First-principles data

crystal; case; functional; remark; ¹⁷O quadrupolar coupling constant C_Q [MHz]
underdense amorphous InGaZnO4 of density 4.75 g/cm³; "O atom (bonded to 2 In, 1 Ga and 1 Zn; 2.70 Å from the defect) at an O vacancy holding one H (charge -1; as H on metal; the missing O was bonded to 1 In and 2 Ga; nearest metals Ga at 1.6 Å, Ga at 1.8 Å, In at 2.3 Å, Zn at 3.2 Å and Zn at 3.2 Å)"; HSE06 on r²SCAN geometries; "such values missed their lab check; a learned potential made the glass; metals trap two of the electrons, and in HSE06 such forms are almost never as stable as charge +1"; 4.13